First-principles data

PBEsol gives L12 Ag3In a density of states within about 0.2 eV of the Fermi energy of 0.295 states/eV per atom and a mean magnitude of the group velocity on the Fermi surface of 12.23 10⁵ m/s.
PBEsol gives TiTaO4 (I-4m2, #119) (pressure: 12 GPa) a density of states within about 0.2 eV of the Fermi energy of 0.471 states/eV per atom.
PBEsol gives RhCu5Al2 (R-3m, #166) a density of states within about 0.2 eV of the Fermi energy of 0.310 states/eV per atom.
LDA gives ordered Hf0.5Zr0.5W2 (F-43m, #216) ((001) plane strained biaxially by +3%) a density of states within about 0.2 eV of the Fermi energy of 0.466 states/eV per atom.
PW91 gives CsCl-type IrAl a density of states within about 0.2 eV of the Fermi energy of 0.255 states/eV per atom, a G_VRH of 93.07 GPa, an aggregate Young's modulus Y (VRH) of 246.3 GPa, an elastic stiffness constant C11 of 303.4 GPa, an elastic stiffness constant C12 of 197.0 GPa and an elastic stiffness constant C44 of 135.4 GPa.
PBEsol gives NiCu9 (P-6m2) (+1% uniaxial strain along [11-20]) a density of states within about 0.2 eV of the Fermi energy of 0.409 states/eV per atom, a DOS spin polarization near EF of -4.52 %, a maximum atom-resolved spin moment of 0.126 μ_B and an applied uniaxial stress (σ > 0 for tension) of 2.033 GPa.
PBE gives Ag4SrCS (P-6m2, #187) (in the Na4SrCS lattice) a density of states within about 0.2 eV of the Fermi energy of 0.338 states/eV per atom.
Experimentally, Re (hcp, P63/mmc) has a Young's modulus of 460 GPa (293 K). Experimentally, Re (hexagonal, P63/mmc) has a shear modulus of 178 GPa. rSCAN gives Re (Fm-3m) a density of states within about 0.2 eV of the Fermi energy of 0.803 states/eV per atom, a mean magnitude of the group velocity on the Fermi surface of 7.589 10⁵ m/s, a G_VRH of 185.1 GPa, an aggregate Young's modulus Y (VRH) of 480.3 GPa, an elastic stiffness constant C11 of 585.5 GPa and an elastic stiffness constant C12 of 299.3 GPa.
PBEsol predicts that Li2Y (Fd-3m) has a density of states within about 0.2 eV of the Fermi energy of 0.904 states/eV per atom.
LDA+SOC gives ZrReS4 (P-6m2) (+0.5% biaxial strain in the (0001) plane) a density of states within about 0.2 eV of the Fermi energy of 0.592 states/eV per atom.
LDA gives HfTiCoSi2 (I-4m2) a density of states within about 0.2 eV of the Fermi energy of 1.181 states/eV per atom, a DOS spin polarization near EF of 5.97 % and a maximum atom-resolved spin moment of 0.155 μ_B.
r2SCAN gives HfNb3N4 (Imm2, #44) ((100) plane strained biaxially by +3%) a density of states within about 0.2 eV of the Fermi energy of 0.347 states/eV per atom, an energy relative to the unstrained structure of 36.93 meV atom⁻¹ and an average in-plane normal stress (+ tensile, − compressive) of 17.68 GPa.